Calculated properties

crystal; system; method; remark; result
gaseous Ir(PH3)⁺; triplet, cation of: (phosphine)iridium; ωB97X-D3(BJ); -; "zero-point vibrational energy (ZPVE) 0.771 eV; lowest harmonic frequency 397 1/cm; harmonic wavenumber of the highest-frequency mode 2546 1/cm"
amorphous InGaZnO4 of low density (4.75 g/cm³); "Ga atom (bonded to 4 O; 3.99 Å from the defect) at an O vacancy holding two H (charge +2; as one H on metal and a hydroxyl; the missing O was bonded to 1 Ga and 2 Zn; nearest metals Ga at 1.8 Å, Zn at 2.5 Å, Zn at 2.8 Å, In at 3.1 Å and Ga at 3.7 Å)"; DFT-r2SCAN; "such values missed their lab check; a learned potential made the glass"; "C_Q(⁷¹Ga) 12.4 MHz; quadrupolar asymmetry 0.68"